Calculated properties

Within GGA-PBEsol, BaMg₅Hg₂ (space group Immm) is found to have a volume of 25.8 Å³ per atom. Within LDA, Pb₇SiC₄ (space group P3m1) (at 8 GPa) is found to have a density of states within about 0.4 eV of the Fermi level of 0.315 states/eV per atom. V₅Se₄ (space group I4/m) was studied in r²SCAN, where its energy of formation equals -0.73 eV per atom. SnBi4S7 (space group P-3m1) was studied in GLLB-SC, where its mean electron mass equals 0.28 electron masses. Within LDA, PdCuAu6 (space group I4/mmm) is found to have a density of states within about 0.2 eV of the Fermi level of 0.342 states/eV per atom. Within GGA-PBEsol, UNi₂Si₂ (space group P4/nmm) is found to have a bulk modulus of 178 GPa. Na2LaSbTe3S (space group Pm) was studied in GGA-PBEsol (remark: doubtful), where its mean electron mass equals 0.24 electron masses. BaCdSb2 (space group P4/nmm) was studied in TM (remark: doubtful: it includes the strain energy of another functional's geometry), where its energy of formation equals -0.65 eV per atom. CIn₄Cl₆O (space group R3m) was studied in r2SCAN+D3(BJ) (remark: doubtful), where its hole mass (harmonic mean over directions) equals 1.053 m_e. Within LDA, ZnO2 (space group I41/amd) is found to have a density of states within about 0.2 eV of the Fermi level of 1.092 states/eV per atom. Au₂NiSn (space group P4/mmm) was studied in GGA-PBEsol, where its elastic constant C13 equals 131.2 GPa, its elastic constant C33 equals 176.4 GPa, its elastic constant C44 equals 22.26 GPa, its Poisson's ratio (Hill average) equals 0.423, its longitudinal speed of sound in a polycrystal equals 3.541 km/s and its transverse speed of sound in a polycrystal equals 1.294 km/s. Within optB86b-vdW, ZrOs2Sn (space group Fm-3m) is found to have a bulk modulus of 229 GPa. Sr2PdCd (space group P4/mmm) was studied in vdW-DF2, where its volume equals 31.3 Å³ per atom. Within HSE, Ta3Ru4Zn (space group R-3m) is found to have an energy of formation of -0.62 eV per atom. Within PET-OMat-S (machine-learned potential), Ba₂TiRuO₆ (space group P4/mmm) (P4/mmm order with 33% unlike pairs) is found to have a volume of 13.2 Å³ per atom. Co4RuSi5 (space group P4/m) was studied in HSE, where its density of states within about 0.2 eV of the Fermi level equals 0.329 states/eV per atom.